diamond-cubic Ge (No. 227), interstitial Mg (Mgᵢ), charge state +2 by HSE06 (partly with r2SCAN force constants) + T-matrix (remark: not checked against measurements) => phonon-scattering resonance frequency f_res 4.6 THz
adsorbate layer of CH₃O on Mo₅Si₃(110) with Si termination, in-plane cell area 1.01 nm² by RPBE//rev-vdW-DF2 (remark: not checked against measurements) => mean formation energy per adsorbate at 1.0 per nm², referenced to CH₄(g), H₂O(g) and H₂(g) 0.68 eV, mean formation energy per adsorbate at 2.0 per nm², referenced to CH₄(g), H₂O(g) and H₂(g) 0.72 eV, mean formation energy per adsorbate at 3.0 per nm², referenced to CH₄(g), H₂O(g) and H₂(g) 0.75 eV, mean formation energy per adsorbate at 6.0 per nm², referenced to CH₄(g), H₂O(g) and H₂(g) 0.83 eV, mean formation energy per adsorbate at 8.0 per nm², referenced to CH₄(g), H₂O(g) and H₂(g) 1.04 eV, mean formation energy per adsorbate at 9.0 per nm², referenced to CH₄(g), H₂O(g) and H₂(g) 1.20 eV
amorphous InGaZnO_x (In/Ga/Zn molar ratio 1/2/1), O atom (bonded to 1 Ga and 2 Zn at 1.84 to 1.97 Å), undefected host, quenched structure no. 2 by LAK on r2SCAN geometries (remark: such values missed their lab check; a learned potential made the glass) => NQCC C_Q for ¹⁷O 4.88 MHz
amorphous Nb2O5, one H2 molecule, at one cell's lowest site, centred 2.59 Å from the nearest atom of the undisturbed glass, closest contact H to O 2.38 Å by r2SCAN on r2SCAN+rVV10 geometries (remark: not checked against measurements; a learned potential made the glass) => insertion energy (from the gas phase, negative when bound) 0.06 eV
CoSi₂(111) (bare, Si-Co-Si termination), Cl atom (in CH3AlCl; bonded to Al, and to Si of the surface) of reacted AlMe2Cl (split into CH3AlCl (on Co and Si) and CH3 (on Si)), areal coverage of 0.91 per square nanometer by r2SCAN ΔSCF on r2SCAN+rVV10 geometries (remark: not checked against measurements; other products may be lower) => core-level Cl 2p3/2 binding-energy shift (relative to Cl bonded to Al in gaseous AlMe2Cl, after adding the adsorbate-free surface's work function) -0.99 eV, initial-state part of the Cl 2p3/2 shift (relative to Cl bonded to Al in gaseous AlMe2Cl, after adding the adsorbate-free surface's work function) 1.97 eV, final-state (screening) part of the Cl 2p3/2 shift (relative to Cl bonded to Al in gaseous AlMe2Cl, after adding the adsorbate-free surface's work function) -2.96 eV
an O vacancy in amorphous In-Ga-Zn oxide (In:Ga:Zn = 1:1:2), 162-atom sample no. 4, Fermi level at the conduction band minimum, against ½O2 by DD-PBE0 (remark: a learned potential made the glass; not checked against measurements) => E_form (q = +2, most stable site) 3.40 eV, E_form (q = 0, most stable site) 2.36 eV
natively oxidized Cu (modeled by Cu₂O(100), 5.6 μ-OH/nm²) vs SiOCH (modeled by methylated a-SiO₂, 2.8 Si-CH₃/nm², 1.4 OH/nm²), initial uptake of bis(ethylcyclopentadienyl)ruthenium after the inhibitor acetylacetone (enol) (100 Pa; a layer with a one-molecule gap in each cell wherever it stays), precursor pressure of 10 Pa by transition-state theory on HSE06-D3(BJ)//r2SCAN+rVV10 (no better than guessing on published processes) (remark: r2SCAN+rVV10 missed its lab check on sticking probabilities; first steps on ideal surfaces, not a film's selectivity; one patch of a glass that a learned potential made; the slab may have a lower form; this approach missed its lab check on selectivity; uptake on SiOCH may be too high; uptake on oxidised Cu may be too low) => base-10 logarithm of the oxidized-Cu-to-SiOCH uptake rate ratio at 250 °C 8.3, base-10 logarithm of the oxidized-Cu-to-SiOCH uptake rate ratio at 350 °C 6.3
2nd TS for Si-O cleavage with NH₂O⁻(aq) as the etching species and the SiF₃-OSiH₃ cluster standing in for SiO₂, 3 further explicit waters, etchant at 1 mol/L, associative path; at this point: Si-O forms and H transfer by ωB97M-V/SMD//B3LYP-D4 => Wiberg index of the scissile Si–O bond to the leaving group 0.67, IAO atomic charge at the Si centre 1.97 e, intrinsic atomic orbital (IAO) charge of the departing oxygen -1.03 e, Wiberg bond order of the Si–O bond being formed 0.10
amorphous SiO₂ with 4.1 OH/nm², band of the Si-O stretch of OH bonded to Si (mixed with the motion of the slab's own bonds; the lower in wavenumber of 2 such; one mode per cell) at the reacting site before the step O-H* + Si(nPr)Cl3 → O-Si(nPr)Cl2* + HCl, in-plane cell area of 1.5 nm² by GGA-PBEsol (remark: such values missed their lab check in r2SCAN+rVV10; one small patch, and a learned potential made the glass; less sure, as it couples to atoms that were held) => harmonic frequency 899 cm-1
O-doped puckered GeSe monolayer, O on the Se sublattice, free-standing by r2SCAN+rVV10 (remark: the carrier is lower when delocalised; an unsure charge correction; such values missed their lab check) => E(+2/0) - E_VBM -0.81 eV, E_CBM - E(+2/0) 2.42 eV, vacuum-referenced (+2/0) charge transition level -5.80 eV
amorphous-phase InGaZnO₄, O atom (bonded to 1 In and 2 Ga; to 2 In and 2 Ga without the defect; 2.82 Å from the defect) at an O vacancy holding one H (charge -1; as H on metal; the missing O was bonded to 3 In and 1 Zn; nearest metals Zn at 1.6 Å, In at 2.0 Å, In at 2.3 Å, In at 2.5 Å and Ga at 3.6 Å) by r²SCAN (remark: such values missed their lab check; a learned potential made the glass; metals trap two of the electrons, and in HSE06 such forms are almost never as stable as charge +1) => NQCC C_Q for ¹⁷O -3.39 MHz, η_Q 0.84
cubic Sr₄Bi₃ (No. 220), structure optimized with r2SCAN by LAK + Boltzmann transport with a constant relaxation time (remark: the same calculation in r2SCAN missed its lab check on Hall coefficients for a constant mean free path; without dispersion, so weakly bound layers or chains may lie too far apart) => ordinary Hall coefficient R_0 in the weak-field limit at 295 K (negative for electron-like carriers) 39.2 ×10⁻¹⁰ m³/C
gas-phase dissociative ionization e⁻ + AlCpCl → AlCl⁺ + Cp + 2 e⁻ by B2GP-PLYP-D3(BJ)//ωB97X-D3(BJ) (remark: not checked against measurements) => 0 K thermochemical limit for the reaction 10.73 eV
short-circuited capacitor of tetragonal P4mm PbTiO₃(001) with TiN(001) electrodes, 16 cation planes thick, ending in TiO2 below and PbO above, rock-salt TiN strained to fit the film, abrupt single-domain model, polarized toward the top interface, planes counted from the interface that the polarization points away from by r2SCAN+rVV10 (remark: not checked against measurements; the electrode is strained by up to 8.1%) => avg. cation Bader charge, cation plane no. 1 2.25 e, avg. cation Bader charge, cation plane no. 2 1.43 e, avg. cation Bader charge, cation plane no. 3 2.28 e, avg. cation Bader charge, cation plane no. 4 1.42 e, avg. cation Bader charge, cation plane no. 5 2.28 e, avg. cation Bader charge, cation plane no. 6 1.43 e
reaction HCOOH(g) + e⁻ → HCO⁺(g) + OH(g) + 2e⁻, parent molecule: formic acid by r2SCAN-D4//ωB97X-D3(BJ) => 0 K thermochemical limit for the reaction 12.99 eV
tetragonal (P42/nmc) Hf₀.₅Zr₀.₅O₂ co-doped with Y on 6.25% and Sc on 6.25% of the cation sites, with compensating vacancies on 3.12% of the O sites, zero stress, one Hf₁₄Zr₁₄Y₂Sc₂O₆₂ special quasirandom structure (SQS) by HSE06 on r2SCAN+rVV10 geometries (remark: not checked against measurements; the polar phase is strongly distorted) => HOMO offset relative to the polar orthorhombic Pca2_1 phase, with levels aligned at the anions -0.05 eV, ΔE_C relative to the polar Pca21 phase (aligned at the anions) 0.17 eV